Compound  Space group  Functional  Remark  Electron effective mass [m₀]
InSbGeSe4  R3m  r²SCAN+rVV10  doubtful  0.25